DFT results

Crystal	Case	Theory	Remark	Length of the breaking Co-C bond in the transition state [Å]	net atomic Bader charges summed over the adsorbate in the transition state [e]	ΔZPE‡ (forward) [eV]
reaction Co(cyclo[CCHCHCHCH])* → Co* + cyclo[CCHCHCHCH]* on Co/Si-terminated CoSi(100) precovered with 15.4 Si per nm²	slab area 1.17 × 10⁻¹⁴ cm² per cell	rev-vdW-DF2	the barrier may be too high, as the path starts above the reactants' lowest state; the saddle has no imaginary mode on a rigid slab	2.22	-2.23	-0.08